First-principles data

compound; functional; remark; result
one Ag atom on an ideal, vacancy-free GaSe ML membrane (freestanding); HSE06+rVV10 on r2SCAN+rVV10 geometries; not checked against measurements; barrier to pass through the sheet from where it lands 1.32 eV
one Nb atom on free-standing monolayer h-BN with a four-atom hole (one N and its three neighbours); r2SCAN+rVV10; "not checked against measurements; the atom falls into the opening, which then holds it; leaving the opening costs more"; barrier to pass through the sheet from where it lands 0.00 eV
one Pt atom on free-standing monolayer 1T-ZrS2 with two S vacancies, one in each face and as close as they can be; HSE06+rVV10 on r2SCAN+rVV10 geometries; "not checked against measurements; the empty opening is metastable; assumes that the spin changes freely; leaving the opening costs more"; barrier to pass through the sheet from where it lands 1.06 eV
lone Cs atom on a substrate-free pristine 1T-HfSe2 single layer; r2SCAN+rVV10; "not checked against measurements; may not be converged"; barrier to pass through the sheet from where it lands 7.83 eV
single Cr atom on freestanding GaSe monolayer with one Se vacancy in the top Se layer; r2SCAN+rVV10; "not checked against measurements; a trap on the path costs more to leave; from below, a trap on the path costs more to leave; the highest hop lies on one face, not in the crossing; leaving the opening costs more"; "barrier to pass through the sheet from where it lands (from above) 1.37 eV; barrier to pass through the sheet from where it lands (from below) 0.37 eV"
Pb adatom on a free-standing 1H-WS2 monolayer with a V_S2 column vacancy (top and bottom S of the same column missing); r2SCAN+rVV10; not checked against measurements; barrier to pass through the sheet from where it lands 5.41 eV
one Sc atom on defect-free freestanding single-layer 1H-NbS2; rev-vdW-DF2; not checked against measurements; barrier to pass through the sheet from where it lands 3.77 eV
lone Sr atom on a substrate-free pristine 1T-SnS2 single layer; HSE06+rVV10 on r2SCAN+rVV10 geometries; "not checked against measurements; a trap on the path costs more to leave"; barrier to pass through the sheet from where it lands 2.38 eV
single Ca atom on free-standing graphene with a C monovacancy whose 3 edge atoms are substituted by N; rev-vdW-DF2 on r2SCAN+rVV10 geometries; not checked against measurements; barrier to pass through the sheet from where it lands 5.26 eV
isolated Na atom on suspended defect-free single-layer 2H-MoS2, strained 6% biaxially in tension; HSE06+rVV10 on r2SCAN+rVV10 geometries; not checked against measurements; barrier to pass through the sheet from where it lands 3.82 eV
1T-SnS2 monolayer, free-standing, with adjacent upper-face and lower-face S vacancies at minimum separation and one Ru atom; r2SCAN+rVV10; not checked against measurements; barrier to pass through the sheet from where it lands 1.83 eV
single Sc atom on free-standing graphene with a mono-H-terminated divacancy (4 rim atoms, one H each); RPBE on r2SCAN+rVV10 geometries; "not checked against measurements; leaving the opening costs more"; "barrier to pass through the sheet from where it lands 0.63 eV; barrier to pass through the sheet from its deepest site 0.84 eV"
Sn adatom on a free-standing 1H-WS2 monolayer with two neighbouring V_S2 column vacancies, top and bottom S missing in each; rev-vdW-DF2 on r2SCAN+rVV10 geometries; not checked against measurements; barrier to pass through the sheet from where it lands 3.55 eV
one Ca atom on free-standing monolayer 1H-MoS2 with one S vacancy in the upper face; RPBE on r2SCAN+rVV10 geometries; "not checked against measurements; an electronic state is unsure"; "barrier to pass through the sheet from where it lands (from above) 7.22 eV; barrier to pass through the sheet from where it lands (from below) 6.01 eV"
one Sb atom on free-standing graphene with a divacancy whose 4 rim atoms are alternately substituted by N and O; RPBE on r2SCAN+rVV10 geometries; not checked against measurements; barrier to pass through the sheet from where it lands 2.52 eV
one V atom on free-standing graphene with a four-atom hole (one C and its three neighbours); r2SCAN+rVV10; "not checked against measurements; the atom falls into the opening, which then holds it; leaving the opening costs more"; barrier to pass through the sheet from where it lands 0.00 eV
one Cr atom on free-standing pristine monolayer h-BN, at 4% biaxial tension; HSE06+rVV10 on r2SCAN+rVV10 geometries; "not checked against measurements; assumes that the spin changes freely"; barrier to pass through the sheet from where it lands 4.93 eV
one Ir atom on free-standing monolayer 1H-WSe2 with O in place of one Se of the upper face; rev-vdW-DF2 on r2SCAN+rVV10 geometries; "not checked against measurements; the saddle is unconfirmed; a trap on the path costs more to leave; from below, a trap on the path costs more to leave"; "barrier to pass through the sheet from where it lands (from above) 1.42 eV; barrier to pass through the sheet from where it lands (from below) 1.68 eV"
one In atom on free-standing monolayer 1H-MoSe2 with two neighbouring empty Se columns; RPBE on r2SCAN+rVV10 geometries; "not checked against measurements; leaving the opening costs more"; barrier to pass through the sheet from where it lands 1.08 eV
lone zinc adatom on suspended monolayer graphene with a subnanometre pore of one missing C6 ring, its 6 rim atoms replaced by oxygen; rev-vdW-DF2 on r2SCAN+rVV10 geometries; not checked against measurements; barrier to pass through the sheet from where it lands 0.54 eV
one S atom on free-standing monolayer h-BN with a divacancy; RPBE-D3(0) on r2SCAN+rVV10 geometries; "r2SCAN+rVV10 missed the one such barrier measured; bonds of the sheet break open; the top is no saddle, but the path's highest minimum; only between two bound sites, not for getting free; leaving the opening costs more; partly strain, at r2SCAN+rVV10's lattice constant"; barrier to pass through the sheet from where it lands 0.00 eV
Ni single atom on defective free-standing 1H-MoTe2 monolayer with one missing Mo atom; r2SCAN+rVV10; "not checked against measurements; a trap on the path costs more to leave; assumes that the spin changes freely"; barrier to pass through the sheet from where it lands 0.05 eV
Cs adatom on pristine freestanding monolayer h-BN; HSE06+rVV10 on r2SCAN+rVV10 geometries; not checked against measurements; barrier to pass through the sheet from where it lands 13.96 eV
isolated Al atom on suspended defect-free single-layer 2H-MoS2, strained 4% biaxially in tension; HSE06+rVV10 on r2SCAN+rVV10 geometries; not checked against measurements; barrier to pass through the sheet from where it lands 1.68 eV